r2SCAN meta-GGA gives P on Al's site near Al on Ru's site in RuAl in Pm-3m (remark: not checked against measurements; may not be converged with the cell's size) a ΔEf relative to substitutional P on the Ru sublattice of -1.38 eV.